HISS predicts that CoMo₃ in Immm (-0.5% strain applied along the [001] axis) has a calculated E_gap of 0.0 eV.

HISS predicts that YSc2InP in P4/mmm has a calculated E_gap of 0.0 eV.

HSE06 predicts that BeZn4S4Se in R3m has a calculated E_gap of 3.0 eV.

HSE06 gives La₂Hf₂O₇ in Fd3̄m (at the lattice parameters of Lu₂Hf₂O₇) a calculated E_gap of 5.9 eV. As measured, La2Hf2O7 (Fd-3m) has a band gap of 5.6 eV (film, photoconductivity).